MACE-MPA-0 (machine-learned potential) gives LiAg7 (space group Fm-3m, #225) (remark: without LO-TO splitting) a highest-frequency Γ mode without LO–TO splitting of 260 cm⁻¹.

DFT-PBE predicts that NbW (space group Cmme, #67) has a formation enthalpy of -0.04 eV per atom.

DFT-PBE gives CsAuSe (space group Cmcm, #63) (remark: doubtful: it includes the strain energy of another functional's geometry) a formation enthalpy of -0.78 eV per atom.

DFT-PBEsol gives HfWSe4 (space group Pc, #7) a DOS near EF (about ±0.4 eV) of 0.502 states/eV per atom.

DFT-PBE gives ordered MnSe0.25Te0.75 (space group P-6m2, #187) a lattice parameter along the a axis of 4.011 angstrom, a lattice constant c of 12.84 angstrom, a volumetric mass density of 6.327 g/cm3 and a mean nearest-neighbor separation of 2.802 angstrom.

rev-vdW-DF2 predicts that ZrSnS3Se (space group P3m1, #156) (+1.5% biaxial strain in (0001), no Poisson relaxation) has an electron effective mass m* of 0.61 mₑ.

PBEsol0 gives Na4GeO3 (space group Cc) (on the lattice of Na4SnO3) a calculated minimum direct energy gap of 3.486 eV.

PET-OMAD-S+D3(BJ) (machine-learned potential) gives monoclinic InSe a volume per atom of 23.8 Å^3/atom.